Computed values

## CuAu-ordered GaP0.5As0.5 (P-4m2)
r2SCAN+D3(BJ) results
volume: 21 Å³ per atom

## orthorhombic Hf3Nb5C2N6 (Amm2)
PET-OMAD-S (machine-learned potential) results
volume: 11 Å³ per atom

## trigonal Ga6P3As2Sb (P3m1)
PW91 results
volume: 24 Å³ per atom

## Heusler AlTaRu2
DFT (PBE) results
volume: 15 Å³ per atom